DFT results

Task: estimate the PBE+D3(BJ) result for In2SiGeO7 (space group Imma) (remark: doubtful: it includes the strain energy of another functional's geometry).
Answer: energy of mixing ΔE_mix (reference states: In2Ge2O7 and In2Si2O7, both in space group Fd-3m) -2.354 meV/atom